DFT results

Within HSE06 on r2SCAN geometries, an H atom (neighbours Ga at 1.56 Å (which has 3 O); nearest O at 2.45 and 2.49 Å) at an O vacancy holding two H (charge +1; as one H on metal and a hydroxyl; the missing O was bonded to 1 In and 2 Ga; nearest metals Ga at 2.0 Å, Ga at 2.2 Å, In at 2.3 Å, Zn at 2.9 Å and Zn at 3.0 Å) in amorphous InGaZnO4 (remark: not checked against measurements; a learned potential made the glass; it may ionize in a larger cell; this form is never the stable one in HSE06) is found to have an isotropic hyperfine coupling a_iso(¹H) of 24.8 MHz, a weakest principal hyperfine coupling to the hydrogen-1 nucleus of 20.2 MHz, a middle eigenvalue of the ¹H hyperfine matrix (ordered by magnitude) of 21.2 MHz and a principal value of A(¹H) with the largest magnitude of 33.1 MHz.